According to r2SCAN+rVV10, the reaction As2(g) → As2* (adsorption of a growth species) on clean Ge(001)-2×1 (2.56 nm² cell) (remark: not checked against measurements) has a ΔE_ads (negative when energetically favorable) of -3.04 eV.
At the HSE06-D3(BJ)//r2SCAN+rVV10 level, the reaction GaCl(g) → GaCl* (adsorption of a growth species) on clean GaAs(001) with the β2(2×4) reconstruction (in-plane supercell area 2.55 nm²) (remark: not checked against measurements) shows a ΔE_ads (negative when energetically favorable) of -1.65 eV.
According to HSE06-D3//r2SCAN+rVV10, Me2AlCl on Si(110) whose top Si atoms each carry one H (coverage 0.80 × 10¹⁴ cm⁻², molecular state) (remark: not checked against measurements) has an adsorption energy referenced to half a gas-phase [AlMe2Cl]2 molecule of 0.09 eV.
According to r2SCAN+rVV10, AlMe2Cl adsorbed on amorphous Al2O3 with 7.2 F per nm² (coverage 0.90 per nm², intact) (remark: not checked against measurements; one small patch, and a learned potential made the glass; the surface is metastable, as it has a lower form; a bond of the surface opens) has an adsorption energy referenced to half a gas-phase [AlMe2Cl]2 molecule of -1.25 eV.
According to rev-vdW-DF2 on r2SCAN+rVV10 geometries, one He atom on free-standing pristine monolayer 1H-WS2 (remark: r2SCAN+rVV10 missed its lab check on the few such cases measured) has an energy of the physisorbed state relative to the separated adsorbate and surface of -0.024 eV and an energy at the minimum within the aperture relative to the separated gas and sheet of 5.73 eV.
According to RPBE-D3//r2SCAN+rVV10, AlCl₃ on freestanding 1L-WSe₂ (coverage 0.66 × 10¹⁴ cm⁻², molecular state) (remark: not checked against measurements) has a binding energy relative to ½ Al₂Cl₆ (negative = more stable than ½ Al₂Cl₆) of -0.29 eV.
According to HSE06-D3(BJ) on r2SCAN+rVV10 geometries, a single Ar atom on a pristine freestanding hexagonal SiO₂ bilayer (remark: r2SCAN+rVV10 missed its lab check on the few such cases measured) has an energy of the physisorbed state relative to the separated adsorbate and surface of -0.114 eV and an energy at the minimum within the aperture relative to the separated gas and sheet of 0.151 eV.
According to r2SCAN+rVV10, AlCl₃ on Si-CH₃-terminated α-cristobalite SiO₂(101) (4.9 Si-CH₃ per nm²) (coverage 0.61 × 10¹⁴ cm⁻², molecular state) (remark: not checked against measurements) has a binding energy relative to ½ Al₂Cl₆ (negative = more stable than ½ Al₂Cl₆) of -0.10 eV.
At the RPBE//r2SCAN+rVV10 level, the reaction As4(g) → As4* (adsorption of a growth species) on clean GaP(001)-2×4 with mixed dimers (A_cell = 2.36 nm²) (remark: not checked against measurements) shows an adsorption energy (negative if bound) of 0.08 eV.
According to RPBE on rescaled rev-vdW-DF2 geometries, an adatom of chlorine on the (110)-oriented molybdenum surface (Cl coverage 1.8 atoms/nm², lowest-energy site) (remark: the same calculation in rev-vdW-DF2 missed its lab check on pure metals) has an adsorption energy (Cl taken from gaseous HCl minus ½ H2, negative if exothermic) of -1.61 eV.
According to ωB97M-V//r2SCAN+rVV10, AlCl3 adsorbed on 4H-SiC(0001), with one H on each top Si atom (coverage 1.02 per nm², intact) (remark: not checked against measurements) has a binding energy relative to ½ Al₂Cl₆ (negative = more stable than ½ Al₂Cl₆) of 0.18 eV.
At the RPBE on rescaled rev-vdW-DF2 geometries level, atomic O on the ferromagnetic Co(0001) surface (O coverage 2.1 atoms/nm², lowest-energy site) (remark: the same calculation in rev-vdW-DF2 missed its lab check on pure metals) shows an O adsorption energy E_ads referenced to gas-phase H₂O minus H₂ (negative values are exothermic) of 0.00 eV.
According to HSE06-D3//r2SCAN+rVV10, AlMe2Cl adsorbed on bare wurtzite ZnO(10-10) (coverage 0.75 × 10¹⁴ cm⁻², molecular state) (remark: not checked against measurements; at best metastable, as a reacted form is lower in r2SCAN+rVV10) has an adsorption energy referenced to half a gas-phase [AlMe2Cl]2 molecule of -2.28 eV.
At the RPBE-D3(0) on r2SCAN+rVV10 geometries level, one HF molecule on free-standing graphene with a divacancy whose 4 rim atoms are replaced by O (remark: r2SCAN+rVV10 missed its lab check on the few such cases measured) shows an energy of the physisorbed state relative to the separated adsorbate and surface of -0.280 eV.
According to ωB97M-V//r2SCAN+rVV10, AlMe3 adsorbed on bare anatase TiO2(001) (coverage 0.78 × 10¹⁴ cm⁻², molecular state) (remark: not checked against measurements; the real surface's reconstruction is left out; at best metastable, as a reacted form is lower in r2SCAN+rVV10; a bond of the surface opens) has an adsorption energy referenced to ½ (AlMe3)2 of -1.98 eV.
At the r2SCAN+rVV10 level, AlCl₃/GaN(0001) with OH and H₂O on the top-layer Ga atoms in a 3:1 ratio (coverage 0.95 × 10¹⁴ cm⁻², molecular state) (remark: not checked against measurements; the slab has an unscreened polarization field; the surface is metastable, as it has a lower form; a bond of the surface opens) shows a binding energy relative to ½ Al₂Cl₆ (negative = more stable than ½ Al₂Cl₆) of -2.23 eV.